First-principles data

Q: What does GGA-PBEsol give for a (010) film of InI (with a thickness of about 12 Å)?
A: The calculated VBM–CBM gap is 1.30 eV.

Q: What does HSE06@PBE give for Si5GeN8 (R-3m)?
A: The calculated VBM–CBM gap is 3.75 eV.

Task: estimate the HSE result for the (001) surface plane of orthorhombic CaTiO3 (Pnma) (slab thickness = 8.0 Å).
Answer: calculated VBM–CBM gap 3.83 eV
In experiments on bulk CaTiO3 (Pnma), the band gap is 3.49 eV.

Task: estimate the PBE0@PBE result for ZrS2 (P2_1/c).
Answer: calculated VBM–CBM gap 2.20 eV
Experiment gives ZrS2 (C6, P-3m1) a band gap of 1.68 eV (indirect).